Crystal; Symmetry; Method; Heat of formation [eV/atom]
AlNb2C2; Immm; r²SCAN+SOC; -0.31